Simulation summary

* Cd3S2Se (space group P-4m2): PBEsol conduction-band effective mass 0.09 m₀
* C₁₀H₁₆N₂S₂ (space group P1̄), at 1 GPa: rVV10 (remark: doubtful: two programs disagree under rVV10) conduction-band effective mass 2.39 m₀
* neptunium iodide (NpI₃) (space group P6₃/m): HISS conduction-band effective mass 0.64 m₀
* C₂H₈FN₄O₄P (space group Cc), -1.5% uniaxial strain along [001], other dimensions held: rVV10 (remark: doubtful) conduction-band effective mass 3.38 m₀
* barium arsenide (BaAs₃) (space group P2₁/c): rMS-RPBEl (remark: doubtful) conduction-band effective mass 0.64 m₀
* rock-salt RbF (space group Fm-3m), -1% uniaxial strain along [001]: r²SCAN conduction-band effective mass 0.47 m₀
* triple perovskite Ba₃NiNb₂O₉, -2.25% uniaxial strain along [11-20], other dimensions held: r²SCAN conduction-band effective mass 1.15 m₀
* barium tin oxide (Ba₃SnO₅) (space group P4̄3m), on the lattice of Ba3GeO5: OFR2 conduction-band effective mass 0.45 m₀
* potassium cadmium indium chloride (KCdInCl₆) (space group P312): r²SCAN conduction-band effective mass 0.63 m₀
* orpiment (As2S3) (space group P21/c), -3.6% uniaxial strain along [001], other dimensions held: rev-vdW-DF2 conduction-band effective mass 0.79 m₀
* C₅N₄ (space group R3c), +6.75% shear strain between [1-100] and [11-20]: mBJ (remark: doubtful) conduction-band effective mass 4.39 m₀
* silver cadmium indium sulfide (AgCd₂InS₄) (space group I4̄2m): r²SCAN conduction-band effective mass 0.14 m₀
* potassium osmium fluoride (KOsF₆) (space group R3̄): PBEsol (remark: doubtful) conduction-band effective mass 5.68 m₀
* C₂₀H₈S₂ (space group P2₁/c): SCAN+rVV10 conduction-band effective mass 7.43 m₀
* K₆H₄ClF (space group C2/m): optB88-vdW conduction-band effective mass 0.54 m₀
* C₁₆H₁₁N₃ (space group P1̄), at 4 GPa: rVV10 (remark: doubtful: the cell isn't fully relaxed) conduction-band effective mass 3.57 m₀
* C₆H₁₆O₄P₂ (space group P1̄), at 8 GPa: HSE06+D3 conduction-band effective mass 0.95 m₀
* lead magnesium sulfide (Pb₃MgS₄) (space group P4/mmm), +3% biaxial strain in the (001) plane, other dimensions held: SCAN conduction-band effective mass 0.18 m₀
* LiNbO2 (space group P63/mmc), +3% uniaxial strain along [1-100], other dimensions held: HSE06 conduction-band effective mass 1.20 m₀
* Na2LaYS4 (space group I-4m2): r²SCAN conduction-band effective mass 0.45 m₀
* KBiSTe (space group R3m): PBEsol conduction-band effective mass 0.16 m₀
* Ca2Sc2O5 (space group P4/mmm): r²SCAN conduction-band effective mass 0.77 m₀
* β-GaS (space group P63/mmc), +1.5% uniaxial strain along [11-20]: rev-vdW-DF2 conduction-band effective mass 0.18 m₀
* LiS (space group P63/mmc), +4.5% biaxial strain in the (0001) plane, other dimensions held: TPSS conduction-band effective mass 0.62 m₀